Computed values

titanium(IV) oxide(B) [No. 12], hole-type charge carriers
functional: HSE06 + SOC
remark: The holes are so heavy that they may hop rather than move in bands, which the calculation assumes
Seebeck coefficient at 600 K and a carrier concentration of 1e+18 cm⁻³: 843 μV K⁻¹
Seebeck coefficient at 600 K and a carrier concentration of 1e+19 cm⁻³: 644 μV K⁻¹
Seebeck coefficient at 600 K and a carrier concentration of 1e+20 cm⁻³: 446 μV K⁻¹
Seebeck coefficient at 600 K and a carrier concentration of 1e+21 cm⁻³: 252 μV K⁻¹